Compound  Case  Method  Remark  Average magnitude of the ¹¹⁵In quadrupole coupling constant C_Q (mean of 8 melt-quenched structures) [MHz]  Mean ¹¹⁵In NQCC magnitude (C_Q, lowest of 8 quenched configurations) [MHz]  Maximum over 8 quenched structures of the average absolute quadrupolar coupling C_Q for ¹¹⁵In [MHz]  Scatter (1σ) of the mean size of the quadrupole coupling C_Q of ¹¹⁵In (over 8 quenched samples) [MHz]
low-density amorphous InGaZnO$_{4}$ (5.24 g/cm³)  defectless  DFT-r2SCAN  such values missed their lab check, which had only other elements; a learned potential made the glass  217  206  226  7